At the r²SCAN+rVV10 level, C7H16ClNO4 (P21, monoclinic) shows an occupation n_2p per C atom of 2.7, a normalized first moment of the occupied C 2p projected density of states about the VBM of -4.97 eV, an occupation n_1s per H atom of 0.6, a normalized first moment of the occupied H 1s projected density of states about the VBM of -5.30 eV, an occupation n_2p per O atom of 4.8 and a normalized first moment of the occupied O 2p projected density of states about the VBM of -3.47 eV. At the r2SCAN level, MnFePd4 (Cmmm, orthorhombic) shows an occupation n_3d per Mn atom of 5.4, a mean energy of the filled manganese 3d states measured from the Fermi level of -3.32 eV, an occupation n_3d per Fe atom of 6.4, a mean energy of the filled iron 3d states measured from the Fermi level of -4.09 eV, an occupation n_4d per Pd atom of 9.4 and a mean energy of the filled palladium 4d states measured from the Fermi level of -2.99 eV. According to r2SCAN, hafnium germanate (HfGeO4) (I41/amd, tetragonal) has an occupation n_2p per O atom of 5.0 and a normalized first moment of the occupied O 2p projected density of states about the VBM of -2.16 eV. At the r²SCAN+rVV10 level, Cs2ReBr2Cl4 (I4/mmm, tetragonal) shows an occupation n_3p per Cl atom of 5.5 and a normalized first moment of the occupied Cl 3p projected density of states about the VBM of -2.70 eV. According to r²SCAN+rVV10, Fe3Te2Se (Cmm2) has an occupation n_4p per Se atom of 4.7 and a normalized first moment of the occupied Se 4p projected density of states about the VBM of -4.07 eV. At the r²SCAN+rVV10 level, lanthanum ditelluride (LaTe2) (Pma2, orthorhombic) shows an occupation n_5d per La atom of 1.9, an occupation n_4f per La atom of 0.2, a mean energy of the filled lanthanum 4f states measured from the Fermi level of -2.08 eV, an occupation n_5s per Te atom of 1.7, a mean energy of the filled tellurium 5s states measured from the Fermi level of -11.39 eV and an occupation n_5p per Te atom of 4.3. At the r2SCAN level, ordered NbW1.5Mo0.5 (Imma, orthorhombic) shows an occupation n_4d per Nb atom of 4.3, a mean energy of the filled niobium 4d states measured from the Fermi level of -2.34 eV, an occupation n_5d per W atom of 4.9, a mean energy of the filled tungsten 5d states measured from the Fermi level of -2.34 eV, an occupation n_4d per Mo atom of 5.2 and a mean energy of the filled molybdenum 4d states measured from the Fermi level of -2.65 eV. According to r²SCAN+rVV10, TlAsH2Cl8 (P-1, triclinic) has an occupation n_6s per Tl atom of 1.0, a normalized first moment of the occupied Tl 6s projected density of states about the VBM of -6.29 eV, an occupation n_6p per Tl atom of 1.3, an occupation n_4s per As atom of 2.0, a normalized first moment of the occupied As 4s projected density of states about the VBM of -8.89 eV and an occupation n_4p per As atom of 2.2. According to r2SCAN, HfTiRu (Amm2, orthorhombic) has an occupation n_5d per Hf atom of 3.1, a mean energy of the filled hafnium 5d states measured from the Fermi level of -2.23 eV, an occupation n_3d per Ti atom of 2.8, a mean energy of the filled titanium 3d states measured from the Fermi level of -1.79 eV, an occupation n_4d per Ru atom of 7.4 and a mean energy of the filled ruthenium 4d states measured from the Fermi level of -2.74 eV. At the r²SCAN+rVV10 level, C12H16N2O (P-1, triclinic) shows an occupation n_2p per N atom of 3.3 and a normalized first moment of the occupied N 2p projected density of states about the VBM of -5.77 eV. At the r²SCAN+rVV10 level, C8H14N2O5 (Cc, monoclinic) shows an occupation n_2p per N atom of 3.9 and a normalized first moment of the occupied N 2p projected density of states about the VBM of -5.12 eV. At the r2SCAN level, Zr2FeNiSb2 (R3m, rhombohedral) shows an occupation n_4d per Zr atom of 3.2, a normalized first moment of the occupied Zr 4d projected density of states about the VBM of -2.15 eV, an occupation n_3d per Fe atom of 7.1, a normalized first moment of the occupied Fe 3d projected density of states about the VBM of -0.95 eV, an occupation n_3d per Ni atom of 8.9 and a normalized first moment of the occupied Ni 3d projected density of states about the VBM of -2.26 eV.